First-principles data

Crystal & Symmetry & Case & Method & Remark & E_surf [J/m^2] \\
\hline
intermetallic ZrTi2 & #187 & (11-20) surface plane, 7.0 Å slab & LDA & doubtful: it includes the strain energy of another functional's geometry & 2.13 \\
intermetallic Ni3Cu3Al2 & #166 & (11-20) surface plane, 6.1 Å slab & MACE-MPA-0 (machine-learned potential) & - & 1.66 \\
Li3PS4 & #121 & (100) surface plane, 8.3 Å slab & r2SCAN+rVV10 & - & 0.65 \\
In2O3 (indium oxide) & #12 & (100) surface plane, 6.4 Å slab & MACE-MPA-0 (machine-learned potential) & - & 0.50 \\
LuNi2B2C & #139 & (100) surface plane, 3.4 Å slab & PBEsol & - & 2.45 \\
Ni2InSb & Pmn21 & (100) surface, 3.8 Å film & PBEsol & - & 1.11 \\
MoPtNi & Imm2 & (100) surface, 5.4 Å film & PBE & doubtful: it includes the strain energy of another functional's geometry & 2.49 \\
SrCu2Sb2 (strontium copper antimonide) & #129 & (100) surface plane, 11.3 Å slab & LDA & doubtful: it includes the strain energy of another functional's geometry & 0.79 \\
NaMnP (sodium manganese phosphide) & #129 & (100) surface plane, 9.4 Å slab & PET-OMat-S (machine-learned potential) & - & 0.94 \\
Pd2SeTe & #187 & (11-20) surface plane, 4.1 Å slab & LDA & doubtful: it includes the strain energy of another functional's geometry & 0.62 \\
IrCuGe2 (iridium copper germanide) & #58 & (010) surface plane, 6.6 Å slab & PW91 & doubtful: it includes the strain energy of another functional's geometry & 1.22 \\
intermetallic WPb2 & #180 & (0001) surface plane, 12.7 Å slab & PET-MAD-S 1.6 (machine-learned potential) & - & 0.46 \\
Fe2As (iron arsenide) & #129 & (001) surface plane, 17.3 Å slab & PBEsol & - & 1.06 \\
intermetallic Nb2WMo2 & #166 & (0001) surface plane, 13.8 Å slab & PBE & doubtful: it includes the strain energy of another functional's geometry & 3.37 \\
ZrTiN2 (zirconium titanium nitride) & #123 & (110) surface plane, 6.7 Å slab & PBEsol & - & 1.55 \\
Sb2Te3 & #71 & (100) surface plane, 6.5 Å slab & MACE-MPA-0 (machine-learned potential) & - & 0.24 \\
intermetallic Ru2Rh & #15 & (001) surface plane, 8.5 Å slab & r2SCAN & doubtful: it includes the strain energy of another functional's geometry & 2.60 \\
KCo2SbAs & I4mm & (100) surface, 5.7 Å film & SevenNet-0 (machine-learned potential) & - & 0.76 \\
nickeline (NiAs) & #194 & (10-10) surface plane, 9.4 Å slab & MACE-MPA-0 (machine-learned potential) & - & 0.79 \\
TlBiTe2 & R-3m & (10-10) surface, 6.6 Å film & RPBE & doubtful: it includes the strain energy of another functional's geometry & 0.26 \\
FeAlF5 (iron aluminum fluoride) & #71 & (100) surface plane, 7.2 Å slab & PBE & - & 0.54 \\
wurtzite HgS & #186 & (10-10) surface plane, 3.7 Å slab & r2SCAN & doubtful: it includes the strain energy of another functional's geometry & 0.19 \\
AlBN2 & #156 & (11-20) surface plane, 7.1 Å slab & PBEsol & - & 1.18 \\
MoGeSi & Pmn21 & (100) surface, 3.4 Å film & LDA & doubtful: it includes the strain energy of another functional's geometry & 2.25 \\